{"compound": "ClFe₂H₃O₃", "space_group": "C2/m", "method": "r2SCAN+U", "density [g/cm³]": 3.20}
{"compound": "Ba₂HfS₆V", "space_group": "Fm-3m", "method": "r2SCAN", "density [g/cm³]": 5.02}
{"compound": "CeCuPb", "space_group": "P63/mmc", "method": "r2SCAN", "density [g/cm³]": 9.02}
{"compound": "F₄GaH₄N", "space_group": "I4/mcm", "method": "r2SCAN+rVV10", "density [g/cm³]": 3.16}
{"compound": "KMoO(PO4)Cl", "space_group": "P4/nmm", "method": "r2SCAN+U", "remark": "elastically unstable", "density [g/cm³]": 3.05}
{"compound": "As₄InPd₃Sr₂", "space_group": "P-4m2", "method": "r2SCAN", "density [g/cm³]": 7.13}
{"compound": "HfNb₃O₂₄P₆", "space_group": "R3", "method": "r2SCAN", "density [g/cm³]": 3.45}
{"compound": "InNi₂S₃", "space_group": "Pc", "method": "r2SCAN", "density [g/cm³]": 4.73}
{"compound": "Ba", "space_group": "Cmcm", "experiment": "Ba (Im-3m): density 3594 kg/m³ (293 K)", "method": "r2SCAN", "density [g/cm³]": 3.45}
{"compound": "LaPdY₂", "space_group": "Cmcm", "method": "r2SCAN", "density [g/cm³]": 5.89}
{"compound": "CuRuTeO6", "space_group": "C2/c", "method": "r2SCAN", "density [g/cm³]": 6.37}
{"compound": "Li3TaO4", "space_group": "C2/m", "method": "r2SCAN", "density [g/cm³]": 5.92}
{"compound": "hematophanite (ClFe₃O₈Pb₄)", "experiment": "density 7.7 g/cm³ (hematophanite)", "method": "r2SCAN+U", "density [g/cm³]": 8.14}
{"compound": "Te₂W", "space_group": "P-6m2", "experiment": "Te2W (Pmn21): density 9.4 g/cm³", "method": "r2SCAN+rVV10", "density [g/cm³]": 9.15}
{"compound": "AlNb₂Pt", "space_group": "P4/mmm", "method": "r2SCAN", "remark": "elastically unstable", "density [g/cm³]": 10.4}
{"compound": "Co₄Ge₁₃Tm₃", "space_group": "Pm-3n", "method": "r2SCAN", "density [g/cm³]": 8.59}
{"compound": "Co2PdSe6", "space_group": "C2/m", "method": "r2SCAN+rVV10", "remark": "elastically unstable", "density [g/cm³]": 6.54}
{"compound": "CuMg₂O₈Ta₂", "space_group": "C2/c", "method": "r2SCAN", "remark": "elastically unstable", "density [g/cm³]": 6.94}
{"compound": "O₁₂RhSr₄Ti₃", "space_group": "C2/m", "method": "r2SCAN", "density [g/cm³]": 5.49}
{"compound": "BiGeInO₅", "space_group": "C2/c", "method": "r2SCAN", "density [g/cm³]": 7.31}
{"compound": "FeLa₂RuSi₂", "space_group": "P-4m2", "method": "r2SCAN", "density [g/cm³]": 6.52}
{"compound": "Ca2MgZn4In3", "space_group": "P-4m2", "method": "r2SCAN", "density [g/cm³]": 5.27}
{"compound": "AlNiPtTi", "space_group": "F-43m", "method": "r2SCAN", "density [g/cm³]": 9.81}
{"compound": "Sr2MgAu3In4", "space_group": "P-4m2", "method": "r2SCAN", "density [g/cm³]": 8.24}
{"compound": "BN", "space_group": "P6₃/mmc", "experiment": "density 2.27 g/cm³ (hexagonal, ceramic, sintered)", "method": "r2SCAN+rVV10", "density [g/cm³]": 2.17}
{"compound": "Pr6Ti2O6S7", "space_group": "P21/m", "method": "r2SCAN", "density [g/cm³]": 5.34}
{"compound": "AuOSeY", "space_group": "P4/nmm", "method": "r2SCAN", "density [g/cm³]": 8.63}
{"compound": "Cu₃F₈Ga", "space_group": "C2", "method": "r2SCAN", "remark": "elastically unstable", "density [g/cm³]": 4.43}
{"compound": "CuS₃SnY", "space_group": "Cmcm", "method": "r2SCAN", "density [g/cm³]": 4.79}
{"compound": "PdV₃", "space_group": "Cmmm", "method": "r2SCAN", "density [g/cm³]": 7.81}
{"compound": "CuO₉P₂Zn₃", "space_group": "C2/m", "method": "r2SCAN", "remark": "elastically unstable", "density [g/cm³]": 4.66}
{"compound": "CsNaS₃Ti", "space_group": "C2/c", "method": "r2SCAN+rVV10", "density [g/cm³]": 3.18}